Simulation summary

compound; system; functional; remark; result
bare TiN(100) slab; "reaction [CH3O3S]* + Ru(tmm)(CO)3 → [CH3O3S]Ru(tmm)(CO)2* + CO (Ru(tmm)(CO)3 = tricarbonyl(trimethylenemethane)ruthenium) at a full inhibitor layer of methanesulfonic acid (bound by MeSO3H → CH3SO3* + ½ H2; 5.6 per nm²), less one molecule per cell,, 1.78 nm² surface unit cell"; r2SCAN+rVV10; not checked against measurements; reaction energy between isolated reactants and isolated products 0.98 eV
amorphous HfO2 with 6.7 OH per nm²; "trimethylgallium adsorbed on a full inhibitor layer of butanethiol (bound by BuSH + OH* → C4H9S* + H2O; 3.3 per nm²), less one molecule per cell,, 1.19 nm² cell, gas at 10 Pa"; transition-state theory on optB88-vdW//r2SCAN+rVV10; "not checked against measurements; one patch of a glass that a learned potential made; with estimated vibrations"; base-10 logarithm of the equilibrium fractional coverage of the intact adsorbate at 250 °C, without reactions -5.2
a-SiO2 (4.1 OH/nm²) bearing O-Co(C5H5)* formed by O-H* + Cp2Co → O-Co(C5H5)* + CpH; reaction Co(C5H5)* + H2 → CoH(C5H5)* + H* (with that H on an atom that held the fragment), 1.45 nm² supercell, gas pressure 10 Pa; transition-state theory on rev-vdW-DF2//r2SCAN+rVV10; "not checked against measurements; a spin crossing wasn't calculated; an unconfirmed saddle; one patch of a glass that a learned potential made; the precursor's own reaction is doubtful; the product can fall back, so it assumes a further step that takes 1 s; the slab has a lower form; with estimated vibrations"; "base-10 logarithm of the per-site net rate in s⁻¹ at 150 °C, assuming no competing reactions -12.6; base-10 logarithm of the per-site net rate in s⁻¹ at 250 °C, assuming no competing reactions -12.6; base-10 logarithm of the per-site net rate in s⁻¹ at 350 °C, assuming no competing reactions -12.7; base-10 logarithm of the per-site net rate in s⁻¹ at 450 °C, assuming no competing reactions -12.7"
clean copper (111) surface; "reaction Hf(OiPr)4 → C12H27HfO4* + H* (by C-H scission; Hf(OiPr)4 = tetraisopropoxohafnium) at a full inhibitor layer of butanethiol (bound by BuSH → C4H9S* + ½ H2; 6.1 per nm²), 1.48 nm² supercell, gas pressure 10 Pa"; transition-state theory on optB88-vdW//r2SCAN+rVV10; "not checked against measurements; a surface atom is drawn up, over an unknown barrier; from a constrained structure, not a true saddle; with estimated vibrations"; "log10 k_fwd (k_fwd in s⁻¹, adsorbed reactant) at 250 °C -18.9; log10 of the reaction probability at 250 °C -29.9"
bare Ru(0001); "reaction [C2H5O]* + HfI4 → I* + [C2H5O]HfI3 at a full inhibitor layer of ethanol (bound by EtOH → C2H5O* + ½ H2; 5.7 per nm²), 1.57 nm² cell, gas at 10 Pa"; transition-state theory on rev-vdW-DF2//r2SCAN+rVV10; "not checked against measurements; a lower path may exist; from a constrained structure, not a true saddle; the top may be a constrained point on the way into the layer; with estimated vibrations"; log10 k_fwd (k_fwd in s⁻¹, adsorbed reactant) at 250 °C 1.3
clean tungsten (110) surface; "reaction Hf(MeCp)2Me2 → C14H19Hf* + H* (by C-H scission; Hf(MeCp)2Me2 = dimethylbis(methylcyclopentadienyl)hafnium) at a full inhibitor layer of butanethiol (bound by BuSH → C4H9S* + ½ H2; 6.1 per nm²), less one molecule per cell,, 1.48 nm² surface unit cell"; r2SCAN+rVV10; the reference layer relaxed to a lower form; "dTS(C–H), reacting atoms 1.65 Å; dTS(H–W), reacting atoms 2.18 Å; dTS(C–W), reacting atoms 2.71 Å"